PBEsol on r²SCAN+rVV10 geometries gives a (111) superlattice composed of the perovskites BaTiO₃ and BaSnO₃ (1 and 1 cation planes in turn, stress-free, space group Fm-3m, pseudocubic axes a ≤ b ≤ c) (remark: not checked against measurements) a mean Born effective charge Z*aa of Ti of 6.02 e, a ⟨Z*bb⟩ of Ti of 6.02 e, a ⟨Z*cc⟩ of Ti of 6.02 e, a mean Born effective charge Z*aa of O of -2.81 e, a ⟨Z*bb⟩ of O of -2.81 e and a ⟨Z*cc⟩ of O of -2.81 e.

PBEsol on r²SCAN+rVV10 geometries gives rutile TiO2 with 1 In for Ti and 1 V for Ti in 16 formula units (lowest arrangement found, stress-free, space group Cm, the ideal rutile cell's axes a ≤ b) (remark: not checked against measurements) a mean Born effective charge Z*aa of Ti of 6.04 e, a ⟨Z*bb⟩ of Ti of 6.04 e, a ⟨Z*cc⟩ of Ti of 7.36 e, a mean Born effective charge Z*aa of In of 4.05 e, a ⟨Z*bb⟩ of In of 4.05 e and a ⟨Z*cc⟩ of In of 3.94 e.

PBEsol on r²SCAN+rVV10 geometries predicts that r-TiO₂ (rutile phase) ((101) film clamped to the lattice of SnO2, space group P1, the ideal rutile cell's axes) (remark: not checked against measurements) has a mean Born effective charge Z*aa of Ti of 5.34 e, a ⟨Z*bb⟩ of Ti of 5.36 e, a ⟨Z*cc⟩ of Ti of 7.38 e, a mean Born effective charge Z*aa of O of -2.67 e, a ⟨Z*bb⟩ of O of -2.68 e and a ⟨Z*cc⟩ of O of -3.69 e.

PBEsol on r²SCAN+rVV10 geometries predicts that perovskite CaTiO₃ with 1 Ti replaced by Zn and 2 Ca by La in a supercell of 8 formula units (lowest arrangement found, stress-free, space group P1, pseudocubic axes a ≤ b ≤ c) (remark: not checked against measurements) has a mean Born effective charge Z*aa of Ti of 6.47 e, a ⟨Z*bb⟩ of Ti of 6.34 e, a ⟨Z*cc⟩ of Ti of 6.26 e, a mean Born effective charge Z*aa of Zn of 2.79 e, a ⟨Z*bb⟩ of Zn of 2.75 e and a ⟨Z*cc⟩ of Zn of 2.88 e.